Computed values

- trigonal SrLaRh (P3m1): r2SCAN+rVV10 principal component of the electric field gradient at the strontium site -0.22 ×10²¹ V/m², asymmetry parameter of the electric field gradient at Sr 0.00, magnitude of the Sr quadrupole coupling constant 1.59 MHz, position of the highest-frequency peak in the strontium NQR spectrum 0.265 MHz, principal component of the electric field gradient at the lanthanum site 0.85 ×10²¹ V/m², asymmetry parameter of the electric field gradient at La 0.00
- cubic In3S4 (P-43m): r2SCAN+rVV10 In–S nearest-neighbor distance 2.53 Å